When MoMnPd4 (space group P4/mmm) is calculated with r²SCAN, the volume is 14.8 Å³ per atom.
We ran r²SCAN on Hf2Rh3Ga (space group P-3m1) and found that its volume is 16.1 Å³ per atom.